DFT results

## amorphous SiO2 with 4.1×10¹⁴ OH/cm², reaction O-H* + Ru(EtCp)2 → O-Ru(EtCp)* + EtCpH (Ru(EtCp)2 = bis(ethylcyclopentadienyl)ruthenium) at a full inhibitor layer of (diethylamino)trimethylsilane (bound by SiMe3(NEt2) + H* → SiC3H9* + C4H11N; 2.8 per nm²), less one molecule per cell,, lateral cell area: 1.45 nm²
r2SCAN+rVV10 results
remark: one patch of a glass that a learned potential made; the slab has a lower form
atoms-in-molecules (AIM) charge of the reacting O atom at the transition state: -1.44 e
atoms-in-molecules (AIM) charge of the reacting H atom at the transition state: 0.43 e
atoms-in-molecules (AIM) charge of the reacting Ru atom at the transition state: 0.81 e
atoms-in-molecules (AIM) charge of the reacting C atom at the transition state: -0.18 e